Simulation summary

[rev-vdW-DF2//r2SCAN+rVV10] bare Ru(0001), reaction Mo(C6H6)2 → C12H11Mo* + H* (by C-H scission), 1.01 nm² cell (remark: not checked against measurements; a structure isn't fully relaxed): annealed-surface reaction energy, separated reactants to adsorbed products = -3.53 eV
[rev-vdW-DF2//r2SCAN+rVV10] bare Mo(110), reaction MoO2Br2 → MoO2Br2* (between the inhibitors) at a full inhibitor layer of bis(dimethylamino)dimethylsilane (bound by SiMe2(NMe2)2 → SiC6H17N2* + ½ H2; 2.0 per nm²), 1.54 nm² cell (remark: not checked against measurements; the inhibitors move aside, over an unknown barrier): E(adsorbed products) − E(separated reactants) = -4.00 eV